Crystal, Space group, Case, Method, Remark, Mean QTAIM charge q(As) of 2 atoms 4.3 Å from the centre of the defect [e], Mean QTAIM charge q(Ga) of 3 atoms 4.8 Å from the centre of the defect [e]
zinc-blende GaAs, F-43m, "Be on Ga's site next to a vacancy of As, charge 0", r²SCAN, the vacancy's electrons may be shared out unevenly, -0.66, 0.66